compound & space group & method & surface energy [J/m²] \\
\hline
tetragonal Al$_{3}$Zr$_{5}$(112) surface & No. 140 & r2SCAN meta-GGA & 1.9 \\